| compound | space group | system | theory | result |
|---|---|---|---|---|
| WVS4 | P-6m2 | arsenic-for-sulfur substitution (next to 3 W), substitution level 1/16 | DFT (PBE) | DOS near E_F (about ±0.4 eV) 0.437 states/eV per atom; spin polarization near the Fermi level -17.72 %; total spin magnetic moment of the cell 2.749 μB; maximum spin magnetic moment on a single atom 0.654 μB |
| Mg2AgZn | Fm-3m | Cd substituting for Ag, 1 in 8 | PBE+D3 | DOS near E_F (about ±0.4 eV) 0.292 states/eV per atom |